TiSnTe₄ (P2/m) (uniaxial strain ε = -1% along [010]) was studied in r2SCAN+D3(BJ)-ATM, where its volume equals 30.4 Å³/atom.
Within PBEsol, MnPdTe₂ (P3̄m1) (uniaxial strain ∥ [0001]: -1.5%, transverse dimensions constant) is found to have a mean distance to the nearest neighbour of 2.756 Å, a shortest distance from Mn to its first shell of neighbours of 2.748 Å and a longest distance from Mn to its first shell of neighbours of 2.803 Å.
Ti4GeSi7 (C2) was studied in PBE, where its density of states within about 0.4 eV of the Fermi level equals 0.368 states/eV per atom.
Within rVV10, SnPtS₄ (P3̄m1) is found to have a mean electron effective mass of 0.40 m_e.
WSiO₄ (I4̄m2) was studied in PBEsol, where its bulk modulus equals 226 GPa.
Within PBEsol, Ga2AsSb (P3m1) (remark: without LO-TO splitting) is found to have a highest zone-center phonon frequency of 249 cm-1.
Within PBEsol, γ-yttrium disilicate (-2.25% biaxial strain in (001), no Poisson relaxation) is found to have a mean distance to the nearest neighbour of 1.726 Å, a shortest distance from O to its first shell of neighbours of 1.616 Å and a longest distance from O to its first shell of neighbours of 1.634 Å.
Within BKS (force field), α-quartz silica (P3₁21) ((0001) plane strained biaxially by +2%) is found to have a lowest optical phonon at the zone centre (negative if imaginary) of 158.6 cm⁻¹.